Calculated properties

We ran MACE-MPA-0 (machine-learned potential) on V2GaC (vanadium gallium carbide) in P63/mmc, #194 (-2.4% isotropic strain within the (10-10) plane) and found that its strain energy per atom is 13.70 meV per atom and its half-trace of the in-plane stress tensor (compression negative) is -7.810 GPa. We ran DFT-PBEsol on anticotunnite Li2O and found that its effective mass of electrons is 0.79 m₀. When MgHg3Se3Te in Pmm2, #25 is calculated with N12, the D(E) averaged from about 0.2 eV below to about 0.2 eV above EF is 0.428 states/eV per atom. When Ag2CuPS4 in Aem2, #39 is calculated with DFT (r2SCAN), the directionally averaged hole effective mass (harmonic mean) is 0.959 m₀ and the ΔE relative to the I-4 configuration is 1.816 meV per atom.